RPBE run on tetragonal ZrHfN2 in P4/mmm, #123 finished: formation enthalpy = -1.55 eV per atom
PBEsol run on stannite Cu2HgGeS4 in I-42m finished: formation enthalpy = -0.34 eV per atom
PBEsol run on trigonal MoWN2 in P-3m1, #164 finished: formation enthalpy = -0.53 eV per atom
r2SCAN+D3(BJ) run on orthorhombic CuInO in Cmme, #67 (remark: doubtful: it includes the strain energy of another functional's geometry) finished: formation enthalpy = -0.53 eV per atom
PBEsol run on rhombohedral MoCrCSi in R3m, #160 finished: formation enthalpy = -0.18 eV per atom
PET-OMat-S (machine-learned potential) run on tetragonal Cu3Ag3N2 in P-4m2, #115 finished: formation enthalpy = 0.50 eV per atom
PBEsol run on CsMoH3 in Pm-3m finished: formation enthalpy = 0.45 eV per atom
PBE run on orthorhombic Ag2Co2As in Cccm, #66 finished: formation enthalpy = 0.21 eV per atom
PET-OMAD-S (machine-learned potential) run on TaTiCSi in R3m finished: formation enthalpy = -0.69 eV per atom
LDA run on orthorhombic SnPbSSe in Pmm2, #25 finished: formation enthalpy = -0.48 eV per atom
LDA run on trigonal Bi2SbTe3 in P3m1, #156 finished: formation enthalpy = -0.15 eV per atom
PBEsol run on monoclinic Ni3PtSiGe3 in Pm, #6 finished: formation enthalpy = -0.45 eV per atom